Relaxed structures from a DFT study of Zn on Al's site next to a vacancy of Al in Al2O3 (R-3c)

They can include metastable forms and reference structures, such as a clean host or a free molecule. Learned potentials proposed many of the starting structures, and made any amorphous part.

A periodic cell (Al74O114Zn, charge -3, net moment 1 μB), relaxed in r2SCAN:
189
Lattice="4.7594 10.9914 -4.332 7.1392 -9.6175 -4.332 -11.8986 -1.3739 -4.332" pbc="T T T"
O -0.739 -1.488 -11.91
O 1.653 0.112 -11.907
O -0.905 1.371 -11.92
Al -0.003 -0.001 -11.065
Al -0.021 -2.748 -10.566
Al -2.38 1.377 -10.612
Al 2.385 1.378 -10.593
O -3.996 -1.343 -9.86
O -3.978 1.33 -9.866
O -1.649 -5.388 -9.751
O -3.841 -4.149 -9.763
O 3.287 0 -9.752
O 0.734 1.264 -9.755
O -1.627 2.87 -9.777
O 3.116 2.868 -9.76
O 0.931 4.119 -9.758
O -1.647 5.389 -9.755
O 0.913 -4.115 -9.732
O -1.662 -2.858 -9.749
O 3.1 -2.85 -9.745
O 0.728 -1.262 -9.747
O 5.458 -1.288 -9.705
O -1.464 0.005 -9.732
O 5.471 1.254 -9.73
O -3.835 4.114 -9.749
Al -4.759 -5.5 -8.911
Al -0.005 -5.511 -8.883
Al 2.379 -1.363 -8.894
Al 7.13 -1.359 -8.904
Al -2.524 -1.312 -8.897
Al -4.736 2.587 -8.901
Al -0.002 2.748 -8.916
Al 4.779 2.746 -8.906
Al -2.361 6.869 -8.885
Al -4.754 -8.254 -8.435
Al -2.372 -4.107 -8.445
Al 2.383 -4.116 -8.415
Al -0.027 -0.014 -8.421
Al 4.779 0.019 -8.398
Al 9.476 0.007 -8.386
Al -2.399 4.117 -8.446
Al 2.385 4.122 -8.435
Al -4.76 8.246 -8.416
O -0.901 -9.623 -7.605
O -3.099 -8.352 -7.584
O -5.478 -6.76 -7.591
O -0.715 -6.763 -7.583
O -3.293 -5.499 -7.593
O 1.451 -5.463 -7.56
O -5.488 -4.245 -7.585
O -0.733 -4.232 -7.576
O 4.033 -4.193 -7.58
O -3.105 -2.659 -7.608
O 6.406 -2.651 -7.576
O 1.656 -2.629 -7.575
O -0.911 -1.396 -7.588
O 3.831 -1.358 -7.567
O 8.607 -1.425 -7.617
O 1.638 -0.109 -7.582
O 6.41 -0.128 -7.581
O -0.718 1.498 -7.601
O 3.987 1.501 -7.626
O 8.803 1.499 -7.588
O -3.292 2.76 -7.624
O 1.458 2.755 -7.592
O 6.205 2.755 -7.59
O -5.491 4.028 -7.564
O -0.723 4.029 -7.612
O 4.018 4.024 -7.577
O 8.823 4.041 -7.632
O -7.862 5.599 -7.579
O -3.109 5.61 -7.578
O 1.648 5.606 -7.587
O -5.687 6.876 -7.573
O -0.921 6.884 -7.584
O -3.124 8.129 -7.564
O 1.627 -8.286 -7.456
O -5.683 -1.374 -7.47
O -3.108 -0.126 -7.488
O -5.515 1.493 -7.505
Al -2.355 -6.87 -6.76
Al -7.19 1.376 -6.754
Al -0.014 5.512 -6.758
Al -7.139 -6.871 -6.747
Al 2.363 -6.854 -6.712
Al -4.735 -2.789 -6.749
Al 9.52 -2.751 -6.742
Al 0.01 -2.747 -6.741
Al 4.761 -2.731 -6.731
Al -2.356 1.406 -6.714
Al 2.382 1.374 -6.743
Al -4.763 5.506 -6.734
Al 4.767 5.49 -6.731
Al -2.388 9.614 -6.711
Al -4.759 0.011 -6.527
Al 7.138 1.373 -6.536
Al 2.335 -9.614 -6.363
Al -4.753 -5.505 -6.26
Al 0 -5.494 -6.251
Al 4.747 -5.491 -6.257
Al -7.163 -1.412 -6.25
Al -2.327 -1.379 -6.263
Al 7.145 -1.377 -6.275
Al -9.523 2.747 -6.259
Al 4.757 2.747 -6.277
Al -4.786 2.794 -6.269
Al 0.01 2.758 -6.272
Al 2.374 6.847 -6.26
Al -2.379 6.872 -6.25
Al 2.388 -1.356 -6.236
Al 7.149 6.851 -6.235
O -3.886 1.368 -5.606
O -4.028 -1.485 -5.526
O -6.41 0.115 -5.535
O -1.582 0.078 -5.468
O 5.595 1.385 -5.527
O -1.637 2.696 -5.488
O 3.118 -8.13 -5.424
O 5.69 -6.878 -5.431
O 0.912 -6.827 -5.368
O -1.655 -5.599 -5.416
O 3.105 -5.586 -5.394
O 7.868 -5.611 -5.422
O -8.788 -4.016 -5.4
O -4.029 -4.019 -5.43
O 0.733 -4.005 -5.406
O 5.486 -4.011 -5.414
O -6.226 -2.756 -5.384
O -1.449 -2.762 -5.413
O 3.301 -2.74 -5.403
O -8.797 -1.492 -5.404
O 0.737 -1.486 -5.402
O 5.499 -1.48 -5.389
O 3.119 0.117 -5.415
O -8.601 1.378 -5.435
O 0.926 1.379 -5.423
O -6.414 2.655 -5.391
O 3.093 2.651 -5.433
O 0.733 4.241 -5.427
O 5.489 4.228 -5.397
O -4.033 4.253 -5.412
O -1.463 5.494 -5.416
O 3.302 5.494 -5.415
O 0.72 6.755 -5.427
O 5.49 6.76 -5.407
O 3.119 8.324 -5.412
O 0.932 9.599 -5.38
Al 4.743 -8.254 -4.581
Al -2.398 -4.115 -4.576
Al 2.383 -4.121 -4.556
Al -9.488 0.018 -4.57
Al -0.022 0.019 -4.564
Al 4.883 0.098 -4.564
Al -2.381 4.096 -4.572
Al 2.378 4.118 -4.577
Al 4.756 8.241 -4.557
Al 2.383 -6.888 -4.072
Al 0.003 -2.748 -4.089
Al 4.758 -2.722 -4.09
Al -4.775 -2.606 -4.109
Al -6.976 1.315 -4.106
Al 2.387 1.354 -4.112
Al -0.007 5.496 -4.102
Al 4.787 5.486 -4.091
Zn -2.512 1.313 -4.041
O -3.108 -2.86 -3.268
O 4.012 1.262 -3.276
O 1.655 2.856 -3.259
O -0.918 4.119 -3.257
O 3.828 4.134 -3.255
O 1.647 5.378 -3.256
O 1.658 -5.381 -3.229
O -0.92 -4.128 -3.246
O 3.845 -4.109 -3.244
O 1.651 -2.867 -3.238
O -0.718 -1.286 -3.231
O 4.031 -1.271 -3.225
O 1.483 -0.021 -3.248
O -0.641 1.237 -3.221
O -3.161 2.968 -3.227
O -5.512 -1.335 -3.118
O -3.3 -0.141 -3.138
Al 2.383 -1.387 -2.405
Al -0.001 2.738 -2.422
Al -2.348 -1.443 -2.34
Al 0.018 0.007 -1.93
O 0.922 -1.379 -1.074
O -1.635 -0.121 -1.081
O 0.753 1.484 -1.066
